| Crystal | System | Method | Remark | Core-level Ru 3d5/2 binding energy (from the Fermi level, calibrated to one measured line) [eV] | Core-level Ru 3d5/2 binding-energy shift (relative to the substrate's own line) [eV] |
|---|---|---|---|---|---|
| O-precovered Ru(0001) (0.25 ML, hcp sites, 2×2) | surface Ru atom (bonded to 9 Ru, and to O of the adsorbate; 1.2 Å below the adsorbate-free surface's top heavy atom) beside reacted N2O (split into N2 (on Ru) and O (on Ru)), surface coverage 0.99 nm⁻² | PBEsol ΔSCF on r²SCAN+rVV10 geometries | other products may be lower | 279.88 | -0.11 |